Formula & Space group & Method & Remark & Result \\
\hline
InGa$_{3}$Al$_{4}$As$_{8}$ & R3m & r²SCAN & doubtful & phonon thermal conductivity along the c-axis at room temperature 13.41 W/(m K) \\
Mg3Nb2 & R-3m & TM & - & volume 19 Å³/atom \\
CaYPd$_{4}$Ga$_{2}$ & P-6m2 & DFT-LDA & - & electronic DOS in a window of about ±0.2 eV centered on the Fermi energy 0.503 states/eV per atom \\
Zr$_{2}$PtS$_{4}$Se$_{2}$ & C2/m & r²SCAN+D3(BJ) & - & volume 22 Å³/atom \\
YSbO$_{4}$ & P2$_{1}$/c & GGA-PBEsol & - & isotropic aggregate V$_{S}$ 3.611 km/s; Θ$_{D}$ (elastic) 510.1 K \\
Zr4AgGa & I422 & MS-PBEl & - & formation energy per atom -0.3 eV atom⁻¹ \\
MgAc2O4 & I4/mmm & N12 & - & volume 14 Å³/atom \\
CrMo$_{2}$Si & Ama2 & BEEF-vdW & - & theoretical energy band gap 0.0 eV \\
SnSSe & Cc & LAK & - & formation energy per atom -0.4 eV atom⁻¹ \\
GaAl$_{2}$P$_{2}$As & I-4m2 & PBEsol+D3 & - & hole effective mass (harmonic mean over directions) 0.260 m₀ \\
Mo3WN2 & Pmm2 & MN15-L & - & electronic DOS in a window of about ±0.2 eV centered on the Fermi energy 0.349 states/eV per atom \\
BaGaSi & Pmmm & HSE & - & volume 27 Å³/atom \\
HfAgZn & P-6m2 & WC+SOC & - & electronic DOS in a window of about ±0.2 eV centered on the Fermi energy 0.525 states/eV per atom; mean Fermi velocity ⟨v$_{F}$⟩ 4.983 10⁵ m/s \\
SrCa$_{3}$Sn$_{2}$O$_{8}$ & Pm & PBEsol+D3(BJ) & - & formation energy per atom -2.7 eV atom⁻¹ \\
Ca$_{5}$As$_{7}$P & Cm & GGA-PBEsol & - & hole effective mass (harmonic mean over directions) 0.283 m₀; isotropic shear modulus μ (Hill approximation) 32.55 GPa; aggregate Young's modulus Y (VRH) 79.94 GPa; maximum zone-centre vibrational frequency of the computational cell 377.7 cm-1; formation energy referenced to the C2/m phases of Ca$_{5}$P$_{8}$ and Ca$_{5}$As$_{8}$ -10.32 meV per atom; isotropic Poisson ratio (VRH) 0.228 \\
HfGeO$_{4}$ & Pmn2$_{1}$ & AM05 & - & average electron effective mass 0.39 m₀ \\